Simulation summary

According to HISS, MgNiP (P63/mmc) has a D(E) averaged from about 0.4 eV below to about 0.4 eV above EF of 0.404 states/eV per atom.
At the LAK level, neutral V_W (site 2 of 2) in hP16-WB3 (supercell size: 48 atoms) shows a D(E) averaged from about 0.4 eV below to about 0.4 eV above EF of 0.128 states/eV per atom.
At the r2SCAN+rVV10 level, an atomically thin sheet of PtPdTe3S shows a D(E) averaged from about 0.4 eV below to about 0.4 eV above EF of 0.452 states/eV per atom.
At the AM05 level, Sb_Hf in Hf2S (P6_3/mmc, No. 194) (1 out of 16) shows a D(E) averaged from about 0.4 eV below to about 0.4 eV above EF of 0.505 states/eV per atom.
According to DFT (PBEsol), Sn3Te2S2 (P-1, No. 2) has a D(E) averaged from about 0.4 eV below to about 0.4 eV above EF of 0.365 states/eV per atom.
According to rev-vdW-DF2, Ga_Pt in Y4PtAl3 (Pmm2, No. 25) (1 out of 4) has a D(E) averaged from about 0.4 eV below to about 0.4 eV above EF of 0.902 states/eV per atom.
According to r2SCAN meta-GGA, Ta2Nb2W5 (Immm, No. 71) has a D(E) averaged from about 0.4 eV below to about 0.4 eV above EF of 0.643 states/eV per atom and an energy relative to the composition-weighted average of Nb4W5 and Ta4W5 in their I4/mmm forms of 0.308 meV per atom.
According to TM, Pt_Ag in Au2AgSn (P4/mmm, No. 123) (1 out of 8) has a D(E) averaged from about 0.4 eV below to about 0.4 eV above EF of 0.306 states/eV per atom.
According to DFT (PBEsol), Mo_Al in D0c Pt3Al (1 out of 8) has a D(E) averaged from about 0.4 eV below to about 0.4 eV above EF of 0.528 states/eV per atom.
According to HSE06 hybrid DFT, neutral V_Y (site 2 of 3) in Y5RhAu4 (P4/mmm, No. 123) (supercell size: 40 atoms) has a D(E) averaged from about 0.4 eV below to about 0.4 eV above EF of 0.521 states/eV per atom.
At the r2SCAN+D3(BJ)-ATM level, Ba2IrO4 (I4/mmm) shows a D(E) averaged from about 0.4 eV below to about 0.4 eV above EF of 0.446 states/eV per atom.
According to rev-vdW-DF2, Sc_Mo in beta-MoB2 (R-3m, No. 166) (1 out of 8) has a D(E) averaged from about 0.4 eV below to about 0.4 eV above EF of 0.255 states/eV per atom.
At the DFT (PBEsol) level, neutral Cu_Pd in PdCuAl2 (P4/mmm, No. 123) (supercell size: 32 atoms) shows a D(E) averaged from about 0.4 eV below to about 0.4 eV above EF of 0.212 states/eV per atom.
At the AM05 level, Ta5TiFe2 (P-4m2, No. 115) shows a D(E) averaged from about 0.4 eV below to about 0.4 eV above EF of 0.904 states/eV per atom.
At the HISS level, Pb substituting for Ge in D019 Fe3Ge (P63/mmc) (25% Pb) (remark: doubtful: the cells may be in different spin or electronic states, so their differences needn't come from the stated change) shows a D(E) averaged from about 0.4 eV below to about 0.4 eV above EF of 0.339 states/eV per atom, an electron spin polarization in an energy window around EF of -33.15 %, a total spin moment per cell of 35.38 Bohr magnetons and a maximum local spin moment of 3.149 Bohr magnetons.
At the HSEsol level, neutral Sn_W (next to 1 S and 5 Se) in W3SnS4Se4 (Pm, No. 6) (supercell size: 24 atoms) shows a D(E) averaged from about 0.4 eV below to about 0.4 eV above EF of 0.287 states/eV per atom.
At the rVV10 level, V2Pt2SSe7 (Pm, No. 6) shows a D(E) averaged from about 0.4 eV below to about 0.4 eV above EF of 0.463 states/eV per atom, an electron spin polarization in an energy window around EF of 47.92 % and a maximum local spin moment of 1.009 Bohr magnetons.
According to SCAN, Ta3Si2 (P4/mbm) has a D(E) averaged from about 0.4 eV below to about 0.4 eV above EF of 0.492 states/eV per atom.
According to HISS, neutral V_Ni in NiGaSn (F-43m, No. 216) (supercell size: 24 atoms) has a D(E) averaged from about 0.4 eV below to about 0.4 eV above EF of 0.273 states/eV per atom.
At the mBEEF level, B11 TiAu (P4/nmm) shows a D(E) averaged from about 0.4 eV below to about 0.4 eV above EF of 0.542 states/eV per atom.
According to r2SCAN+D3(BJ), Sb substituting for Nb (site 1 of 3) in Nb2SSe3 (P-6m2) (1 in 12) has a D(E) averaged from about 0.4 eV below to about 0.4 eV above EF of 0.648 states/eV per atom.
According to DFT (PBEsol), a neutral Ag vacancy (site 3 of 3) in YAg9Bi2 (P-1) (36-atom cell) has a D(E) averaged from about 0.4 eV below to about 0.4 eV above EF of 0.453 states/eV per atom.
According to SCAN, Ba6GaSb2 (P-62m, No. 189) has a D(E) averaged from about 0.4 eV below to about 0.4 eV above EF of 0.928 states/eV per atom.
At the DFT (PBEsol) level, neutral V_Mo (next to 3 Al, 10 Mo and 1 Ti) in TiMo6Al (C2/m, No. 12) (supercell size: 24 atoms) shows a D(E) averaged from about 0.4 eV below to about 0.4 eV above EF of 0.787 states/eV per atom.